Simulation summary

* hydroxylated (-111) face of monoclinic-phase HfO2 bearing 2.3 terminal and 2.3 bridging OH groups per square nanometer, C atom (in C12H29N3Ta; bonded to N and 3 C) of the adsorbed product of the step O-H* + Ta(NtBu)(NEt2)3 → O-Ta(NtBu)(NEt2)2* + HNEt2, surface coverage 0.76 nm⁻²: HSE06 ΔSCF on r2SCAN+rVV10 geometries (remark: its lab check passed, but had no case like this; the product may have lower forms) core-level C 1s binding energy (from the vacuum level of the adsorbate-free surface, calibrated to one measured line) 290.75 eV
* β-Si3N4(0001) slab terminated by 6.0 NH2 and 6.0 NH per square nanometer of surface, C atom (bonded to 3 H and O; one of 4 alike) of intact adsorbed Ti(OMe)4, surface coverage 0.67 nm⁻²: r2SCAN ΔSCF on r2SCAN+rVV10 geometries (remark: its lab check passed, but had no case like this) core-level C 1s binding energy (from the vacuum level of the adsorbate-free surface, calibrated to one measured line) 290.64 eV
* α-cristobalite SiO2(101) with 4.9 Si-CH3 per nm², C atom (in CHF2; bonded to H and 2 F, and to C of the surface) of reacted CF2 (turned into CHF2 (with H from the slab, on C)), coverage 0.61 per nm²: r2SCAN ΔSCF on r2SCAN+rVV10 geometries (remark: its lab check passed, but had no case like this; other products may be lower) core-level C 1s binding energy (from the vacuum level of the adsorbate-free surface, calibrated to one measured line) 294.59 eV